| compound | space group | theory | B0 [GPa] |
|---|---|---|---|
| Sc-Ni-Sn compound Sc2Ni2Sn | P4/mbm, tetragonal | DFT (r2SCAN) | 112 |
| BaSr2O3 | Fddd | DFT (r2SCAN) | 86 |
| Rb6O2Te | P4/mmm, tetragonal | DFT (r2SCAN) | 17 |
| strontium palladium germanide Sr4Pd3Ge | Pmm2, orthorhombic | DFT (r2SCAN) | 38 |